According to B2GP-PLYP-D3(BJ)//ωB97X-D3(BJ), the gas-phase dissociation Cu(nacnac)(CO) → Cu(nacnac) + CO (nacnac: N,N'-dimethyl-2,4-pentanediiminato) (remark: not checked against measurements) has a dissociation energy at 0 K of 1.56 eV.